DFT results

With r2SCAN meta-GGA, we obtain for Cu2FeSiS4 [Pmn21] an EFG Vzz (Cu) of -1.37 ×10²¹ V/m², an asymmetry parameter of the electric field gradient at Cu of 0.62, an absolute value of eQV_zz/h at the copper nucleus of 7.30 MHz, a max. NQR freq. (Cu) of 3.87 MHz, an EFG Vzz (Fe) of -13.2 ×10²¹ V/m² and an asymmetry parameter of the electric field gradient at Fe of 0.27.
With r2SCAN meta-GGA, we obtain for Ca2GaTcO6 [P21/c] an EFG Vzz (Ca) of -2.10 ×10²¹ V/m², an asymmetry parameter of the electric field gradient at Ca of 0.51, an absolute value of eQV_zz/h at the calcium nucleus of 2.07 MHz, a max. NQR freq. (Ca) of 0.432 MHz, an EFG Vzz (Ga) of 1.63 ×10²¹ V/m² and an asymmetry parameter of the electric field gradient at Ga of 0.98.
With r2SCAN meta-GGA, we obtain for ScHfZn [I4mm] an EFG Vzz (Sc) of -1.06 ×10²¹ V/m², an asymmetry parameter of the electric field gradient at Sc of 0.00, an absolute value of eQV_zz/h at the scandium nucleus of 5.64 MHz, a max. NQR freq. (Sc) of 1.21 MHz, an EFG Vzz (Hf) of 4.60 ×10²¹ V/m² and an asymmetry parameter of the electric field gradient at Hf of 0.00.
Calculations on BaY6Si3B6O24F2 [P3m1] with r2SCAN meta-GGA yield an EFG Vzz (Ba) of 12.5 ×10²¹ V/m², an asymmetry parameter of the electric field gradient at Ba of 0.00, an absolute value of eQV_zz/h at the barium nucleus of 71.2 MHz, a max. NQR freq. (Ba) of 35.6 MHz, an EFG Vzz (Si) of 2.47 ×10²¹ V/m² and an asymmetry parameter of the electric field gradient at Si of 0.67.
With r2SCAN+rVV10, we obtain for BaGdCuTe3 [Cmcm] an EFG Vzz (Ba) of -2.53 ×10²¹ V/m², an asymmetry parameter of the electric field gradient at Ba of 0.69, an absolute value of eQV_zz/h at the barium nucleus of 14.5 MHz, a max. NQR freq. (Ba) of 7.78 MHz, an EFG Vzz (Gd) of -1.77 ×10²¹ V/m² and an asymmetry parameter of the electric field gradient at Gd of 0.40.
Calculations on Ag2CdSnSe2S2 [C2] with r2SCAN+rVV10 yield an EFG Vzz (Se) of 26.5 ×10²¹ V/m², an asymmetry parameter of the electric field gradient at Se of 0.45, an EFG Vzz (S) of 11.0 ×10²¹ V/m², an asymmetry parameter of the electric field gradient at S of 0.53, an absolute value of eQV_zz/h at the sulfur nucleus of 18.4 MHz and a max. NQR freq. (S) of 9.64 MHz.
With r2SCAN meta-GGA, we obtain for ψ-Au3In2 an EFG Vzz (In) of -2.35 ×10²¹ V/m², an asymmetry parameter of the electric field gradient at In of 0.00, an absolute value of eQV_zz/h at the indium nucleus of 43.8 MHz and a max. NQR freq. (In) of 7.31 MHz.
Calculations on La2Ag2In [P4/mbm] with r2SCAN meta-GGA yield an EFG Vzz (In) of 7.29 ×10²¹ V/m², an asymmetry parameter of the electric field gradient at In of 0.00, an absolute value of eQV_zz/h at the indium nucleus of 136 MHz and a max. NQR freq. (In) of 22.7 MHz.